First-principles data

Q: What does a mean-field microkinetic model on rev-vdW-DF2 (worse than guessing on published processes) give for thermal Mo ALD on Mo(110) with MoHCp(CO)3 as the precursor and (CH3)3CNH2 as the co-reactant (doses: 10 Pa for 2 s then 100 Pa for 10 s, with 5 s purges) (remark: this model missed its lab check; the model has no sink for the precursor's carbon, so any that stays limits growth; no growth of Mo, with solid C favoured; that may be false, as this functional puts deposition too far uphill; not yet steady)?
A: The net Mo growth per cycle (200 °C) is 0.00 atoms/nm².